Computed values

* rhombohedral ordered Ga0.5Al0.5N (R3m), under an applied pressure of 3 GPa: DFT-PBEsol electron band mass 0.23 m_e
* rhombohedral sodium indium oxide NaInO2 (R-3m): DFT-PBEsol electron band mass 0.27 m_e
* rock salt CaS, under uniaxial strain of +2% in the [001] direction, other dimensions fixed: r2SCAN+rVV10 (remark: doubtful) electron band mass 0.42 m_e
* ceria (CeO2) (Fm-3m), +1.5% biaxial strain in the (001) plane: mBJ (remark: doubtful) electron band mass 4.41 m_e
* 3C-SiC, (110)-plane biaxial strain: +4.5%: GLLB-SC electron band mass 0.31 m_e [experimental value: unstrained SiC (zincblende, F-43m): electron mass = 0.31 m_e]
* trigonal TiSiC2 (P3m1), +2% [0001] uniaxial strain: DFT (LDA) (remark: doubtful) electron band mass 0.25 m_e
* rhombohedral AlBNAs (R3m): revPBE electron band mass 0.36 m_e
* zinc blende CdS (F-43m): DFT-PBE electron band mass 0.12 m_e [experimental value: CdS (wurtzite, zincblende): electron mass = 0.21 m_e (300 K)]
* rock salt LiI, (001)-plane biaxial strain: +1.5%: DFT-PBEsol (remark: doubtful) electron band mass 0.28 m_e
* rock-salt CaO (Fm-3m): DFT-r2SCAN electron band mass 0.57 m_e [experimental value: CaO (phase not stated): electron mass = 0.5 m_e (700 K, Hall mobility)]
* cristobalite-type BPO4 (I-4), under an applied pressure of 3 GPa: DFT-PBEsol electron band mass 0.57 m_e
* zinc blende AlP, +1% biaxial strain in (001), no Poisson relaxation: DFT-PBEsol (remark: doubtful: the result may have an error that comes from the set-up or the analysis) electron band mass 0.33 m_e